* Ag2Zn8Ga (space group C2/m), (100) surface, 13.4 Å film: HSE electronic density of states near the Fermi level (within about 0.2 eV) 0.255 states/eV per atom
* SrAuBi (space group P63mc), (11-20) surface, 9.6 Å film: DFT-LDA WF 3.31 eV
* AlScY₂N₄ (space group C2/m), Zr_Y, sublattice concentration 1/8: r2SCAN+SOC substitution energy E_sub -0.48 eV
* Cd₂OSe (space group I-42d), (110) face, thickness t = 3.9 Å: DFT-LDA calculated band gap 1.71 eV
* ZnLa₂Ca (space group P4mm): r2SCAN+SOC electronic density of states near the Fermi level (within about 0.2 eV) 1.161 states/eV per atom, mean Fermi velocity ⟨v_F⟩ 2.856 10⁵ m/s
* In2AlGaSe6 (space group P1): DFT-LDA electron effective mass 0.13 m_e
* PdRh, thin film exposing the (11-20) face, approx. thickness 10 Å, Au instead of the outermost Pd: HSE calculated band gap 0.00 eV
* scandium monosulfide (space group P6₃/mmc), (10-10) face, thickness t = 9.2 Å: SCAN+rVV10 WF 3.68 eV
* Ga₄NiTi₅ (space group P4/mmm), (110) face, thickness t = 3.9 Å: HSE calculated band gap 0.00 eV
* AgZrSc₄ (space group P4/mmm), (110) face, thickness t = 9.0 Å: HSE electronic density of states near the Fermi level (within about 0.2 eV) 0.940 states/eV per atom
* Ni2SeTe2 (space group P-1): PET-OMat-S (machine-learned potential) cell volume per atom 20.6 Å³ per atom
* AlB2-type ScB2 (space group P6/mmm), Zn substituting for Sc, 1 in 8: HSE substitution energy E_sub 3.62 eV
* ZrTiZn4 (space group F-43m), neutral Zr vacancy, 24-atom cell: HSE electronic density of states near the Fermi level (within about 0.4 eV) 0.361 states/eV per atom, degree of spin polarisation around E_F -9.05 %, largest atomic spin magnetic moment 1.456 Bohr magnetons
* Au₁₅Pt (space group P-6m2), neutral V_Au (site 5 of 5), platinum-rich, 32 atoms/cell: r²SCAN energy of formation 0.47 eV
* SnRhHf (space group P-62c), neutral Sn_Rh (9-fold site), supercell of 36 atoms: AM05 electronic density of states near the Fermi level (within about 0.4 eV) 0.493 states/eV per atom
* scandium monoxide (space group R-3m), (11-20) face, thickness t = 8.2 Å: GGA-PBEsol calculated band gap 0.00 eV